gaseous RhH(C2H4)2
functional: ωB97X-D3(BJ)
μ: 1.10 D

4H-SiC in P63mc, interstitial C, 4H polytype, charge +1, spin 1/2, about C1 symmetry, nucleus: C with 4 Si at 1.84 to 1.90 Å, 3.68 Å from the atom with the most spin, mean of 2 alike
functional: HSE06
¹³C Fermi contact term a: 18.1 MHz
dipolar part of the ¹³C hyperfine interaction, (A∥ − A_iso)/2: 3.40 MHz
integrated spin magnetization in the atom's Voronoi volume: 0.032 electrons
local s-channel spin population (PAW-sphere projection): 0.003 electrons
p-orbital spin population in the atom's PAW sphere: 0.017 electrons

hydroxylated bixbyite-phase In2O3(111) with 3.4 × 10¹⁴ bridging OH per cm², band of the skeletal bend at Mo bonded to Cl and three O (mixed with the skeletal bend at In bonded to six O; 3 modes per cell) at the reacting site after the step O-H* + MoO2Cl2 → O-MoO2Cl* + HCl, 1.8 nm² cell
functional: PBEsol
remark: not checked against measurements; noisy force constants; the product may have lower forms
out-of-plane IR intensity per cell: 7.0 km/mol

bare W(110), reaction Zr(NMe2)4 → Zr(NMe2)3* + NMe2* (Zr(NMe2)4 = tetrakis(dimethylamido)zirconium) at a full inhibitor layer of bis(dimethylamino)dimethylsilane (bound by SiMe2(NMe2)2 → SiC4H12N* + C2H6N*; 1.3 per nm²), 1.48 nm² cell, gas at 10 Pa
functional: transition-state theory on r2SCAN+rVV10
remark: not checked against measurements; the inhibitors move aside, over an unknown barrier; with estimated vibrations
log10 of the prefactor of the reaction from the adsorbed state in s⁻¹ at 250 °C: 8.4
log k (base 10, k in s⁻¹) for the surface reaction from the adsorbed state at 250 °C: -7.9

amorphous-phase Ga2O3, O atom (bonded to 3 Ga at 1.82 to 2.20 Å), defect-free, quenched sample 4
functional: HSE06 on r2SCAN geometries
remark: such values missed their lab check; a learned potential made the glass
¹⁷O quadrupole coupling C_Q (eQV_zz/h): 5.81 MHz

H interstitial in 5:1:3 (In:Ga:Zn) amorphous In-Ga-Zn oxide
functional: HSE06
remark: a learned potential made the glass; not checked against measurements; some of its traps are shallow in r2SCAN, and may ionise in a larger cell
standard deviation across sites of the energy of a hydroxyl next to two trapped electrons relative to the hydride in charge state -1: 0.32 eV

low-density amorphous InGaZnO4 (4.75 g/cm³) with an O vacancy, mean over samples
functional: HISS + transition-state theory with r2SCAN prefactors
remark: a learned potential made the glass; not checked against measurements
activation energy of the defect's diffusivity at charge +2, 100 to 400 °C: 1.74 eV

electron-attachment-induced fragmentation of vapor-phase RuHF2 into RuHF⁻ and neutral F
functional: ωB97M-V//ωB97X-D3(BJ)
remark: not checked against measurements
thermodynamic threshold (T = 0 K): 2.83 eV